Within ωB97X-D3(BJ), gaseous Ti(OMe)4(NHMe2)⁺ (doublet, in loosely held pieces, cation of: (dimethylamine)tetramethoxotitanium) (remark: DFT may falsely share the charge between the ion's pieces) is found to have a Ti partial atomic charge (Hirshfeld) of 0.67 e and a Hirshfeld spin population on the Ti atom of 0.00.